{"compound": "Ba₂SrWO₆", "space_group": "C2/m", "method": "DFT (PBEsol)", "ω_max(Γ) of the simulation cell [1/cm]": 797.0}
{"compound": "BaSrIn2Al2", "space_group": "P4mm", "method": "PET-OMat-S (machine-learned potential)", "ω_max(Γ) of the simulation cell [1/cm]": 216.4}
{"compound": "LaY₃O₈", "space_group": "Cm", "method": "HSE06 hybrid DFT", "ω_max(Γ) of the simulation cell [1/cm]": 919.0, "E_mix (ref. LaO₂ and YO₂, both Amm2) [meV atom⁻¹]": 5.305}
{"compound": "InAl₃Ga₂N₆", "space_group": "Cm", "method": "r2SCAN meta-GGA", "ω_max(Γ) of the simulation cell [1/cm]": 757.9, "E_mix (ref. InGa₅N₆ and InAl₅N₆, both P31m) [meV atom⁻¹]": -7.966}
{"compound": "ordered In₀.₅Al₀.₂₅Ga₀.₂₅P₀.₇₅As₀.₂₅", "space_group": "Cm", "method": "GFN1-xTB (tight binding)", "ω_max(Γ) of the simulation cell [1/cm]": 389.1, "E_mix (ref. In₂Ga₂P₃As and In₂Al₂P₃As, both Cmm2) [meV atom⁻¹]": -18.35}
{"compound": "FeAs₂O", "space_group": "Pmc2₁", "system": "uniaxial [100] strain of -1.2%", "method": "rVV10", "ω_max(Γ) of the simulation cell [1/cm]": 511.6, "maximum site-projected spin moment [Bohr magnetons]": 2.865, "strain energy per atom [meV atom⁻¹]": 0.914, "σ (uniaxial, tension positive) [GPa]": -1.253}
{"compound": "antiperovskite Ca₃PbO", "method": "r2SCAN meta-GGA", "ω_max(Γ) of the simulation cell [1/cm]": 344.4}
{"compound": "MgHfIrAl", "space_group": "F-43m", "method": "PBE0", "ω_max(Γ) of the simulation cell [1/cm]": 372.1}
{"compound": "Ag₂P", "space_group": "Fm-3m", "method": "PET-MAD-S 1.6 (machine-learned potential)", "ω_max(Γ) of the simulation cell [1/cm]": 252.2}
{"compound": "Li2Pd3O4", "space_group": "Immm", "method": "MACE-MPA-0 (machine-learned potential)", "ω_max(Γ) of the simulation cell [1/cm]": 552.4}
{"compound": "Si₆CSn₅", "space_group": "C2", "method": "DFT (PBEsol)", "ω_max(Γ) of the simulation cell [1/cm]": 649.2}
{"compound": "NaAuAl2Se4", "space_group": "I-4", "method": "PET-MAD-S 1.6 (machine-learned potential)", "ω_max(Γ) of the simulation cell [1/cm]": 359.2}
{"compound": "ZnSe", "space_group": "P6₄22", "method": "r2SCAN meta-GGA", "ω_max(Γ) of the simulation cell [1/cm]": 227.9}
{"compound": "InGa2AlP2As2", "space_group": "Cm", "method": "r2SCAN meta-GGA", "ω_max(Γ) of the simulation cell [1/cm]": 422.1, "E_mix (ref. In₃AlP₂As₂ and Ga₃AlP₂As₂, both Cm) [meV atom⁻¹]": 15.31}
{"compound": "B₂NAs", "space_group": "Pmn2₁", "method": "GFN1-xTB (tight binding)", "ω_max(Γ) of the simulation cell [1/cm]": 932.9}
{"compound": "SrCaPtAg", "space_group": "C2", "method": "SevenNet-0 (machine-learned potential)", "ω_max(Γ) of the simulation cell [1/cm]": 164.0}